DFT results

## Al3PtBa (I4mm, tetragonal)
r2SCAN results
shear modulus G: 37.1 GPa
elastic modulus (E): 95.3 GPa
Poisson's ratio ν: 0.28
D_calc: 6.18 g cm⁻³
bulk modulus: 73.0 GPa
elastic anisotropy (universal index): 0.38

## Co2Fe8Ge (C2/m, monoclinic)
r2SCAN results
shear modulus G: 75.8 GPa
elastic modulus (E): 198 GPa
Poisson's ratio ν: 0.31
D_calc: 8.17 g cm⁻³
bulk modulus: 169 GPa
elastic anisotropy (universal index): 2.4

## NiS (nickel(II) sulfide) (P63/m, hexagonal)
r2SCAN results
shear modulus G: 27.7 GPa
elastic modulus (E): 75.2 GPa
Poisson's ratio ν: 0.36
D_calc: 4.14 g cm⁻³
bulk modulus: 85.7 GPa
elastic anisotropy (universal index): 0.18
experiment: NiS (NiAs type, P63/mmc): bulk modulus = 156 GPa (isothermal, powder XRD); NiS (millerite, R3m): density = 5.41 g/cm³

## PdMg6O8 (Fm-3m, cubic)
r2SCAN results
shear modulus G: 107 GPa
elastic modulus (E): 258 GPa
Poisson's ratio ν: 0.21
D_calc: 4.22 g cm⁻³
bulk modulus: 147 GPa
elastic anisotropy (universal index): 0.04